Computed values

## AlRh₆LaGe₃ (space group P-6m2, #187)
DFT (r2SCAN) results
magnetic moment per atom: 0.0 μ_B/atom

## LaTlOF₂ (space group P4/nmm, #129)
vdW-DF-cx results
magnetic moment per atom: 0.0 μ_B/atom

## zuktamrurite (iron diphosphide)
DFT (r2SCAN) results
magnetic moment per atom: 0.0 μ_B/atom

## CaSeO₄·2H₂O (space group C2/c, #15)
r2SCAN+rVV10 results
magnetic moment per atom: 0.0 μ_B/atom

## Cu₂Hf (space group I4/mmm, #139)
DFT (r2SCAN) results
magnetic moment per atom: 0.0 μ_B/atom

## Ir₄Rh₆Re (space group C2/m, #12)
DFT (r2SCAN) results
magnetic moment per atom: 0.0 μ_B/atom

## alpha-calcium pentafluoroaluminate (space group C2/c, #15)
DFT (r2SCAN) results
magnetic moment per atom: 0.0 μ_B/atom

## Cs2CuI3 (space group Cmcm)
r2SCAN+rVV10 results
magnetic moment per atom: 0.0 μ_B/atom

## Au₃La₂BaGe₃ (space group P-6m2, #187)
DFT (PBE) results
magnetic moment per atom: 0.0 μ_B/atom

## UHg₃Cl₁₂ (space group P-31m, #162)
HSE06+D3 results
magnetic moment per atom: 0.0 μ_B/atom

## AcMgSi (space group I4/mmm)
DFT (r2SCAN) results
magnetic moment per atom: 0.0 μ_B/atom

## Ru₂ThP₂ (space group I4/mmm, #139)
r2SCAN+rVV10 results
magnetic moment per atom: 0.0 μ_B/atom